DFT results

LiAgAl2S4 (space group #82)
functional: r2SCAN+D3(BJ)
electron effective mass m*: 0.35 m_e